r²SCAN+rVV10 run on Rb2OsCl4F2 [I4/mmm] finished: F 2p electron count per atom (filled states) = 5.5, DOS-weighted average of E − E_VBM over occupied F 2p states = -5.32 eV
r2SCAN run on monoclinic La4RuSn2 [C2/m, No. 12] finished: single-crystal elastic constant C44 = 31.3 GPa, single-crystal elastic constant C55 = 18.2 GPa, single-crystal elastic constant C66 = 11.7 GPa, single-crystal elastic constant C15 = -2.3 GPa, single-crystal elastic constant C25 = -3.1 GPa, single-crystal elastic constant C35 = -6.1 GPa
r²SCAN+rVV10 run on triclinic C16H22N2O5 [P1, No. 1] finished: mean atoms-in-molecules (AIM) basin volume for C = 8.5 Å3, mean atoms-in-molecules (AIM) basin volume for H = 5.9 Å3, mean atoms-in-molecules (AIM) basin volume for O = 16.4 Å3, mean atoms-in-molecules (AIM) basin volume for N = 13.6 Å3
r²SCAN+rVV10 run on rhombohedral Sb4Te3 [R-3m, No. 166] finished: Sb-5s N(E_F) per eV per Sb atom = 0.004, Sb-5p N(E_F) per eV per Sb atom = 0.046, Te-5s N(E_F) per eV per Te atom = 0.005, Te-5p N(E_F) per eV per Te atom = 0.018
r2SCAN run on alpha-zinc borate phosphate finished: Zn 3d electron count per atom (filled states) = 9.9, DOS-weighted average of E − E_VBM over occupied Zn 3d states = -4.20 eV, B 2p electron count per atom (filled states) = 1.0, DOS-weighted average of E − E_VBM over occupied B 2p states = -4.65 eV, P 3p electron count per atom (filled states) = 1.0, DOS-weighted average of E − E_VBM over occupied P 3p states = -5.42 eV
r2SCAN run on monoclinic LiInMo2O8 (lithium indium molybdate) [P21/c, No. 14] finished: distance between the nearest molybdenum and oxygen atoms = 1.71 angstrom, distance between the nearest lithium and oxygen atoms = 1.97 angstrom, distance between the nearest indium and oxygen atoms = 2.11 angstrom
r2SCAN run on hexagonal MgIrAl [P-62m, No. 189] (remark: metallic, and in good metals electrons carry most of the heat) finished: ratio of bulk to shear moduli (K/G) = 3.10, longitudinal wave velocity = 4.74 km/s, transverse sound velocity = 2.25 km/s, average sound velocity = 2.53 km/s, Debye characteristic temperature = 298 K, κ_min = 0.80 W/(m·K)
r2SCAN run on monoclinic Zr3NbSb [C2/m, No. 12] finished: magnitude of the Sb quadrupole coupling constant = 111 MHz, highest ν_NQR(Sb) = 33.2 MHz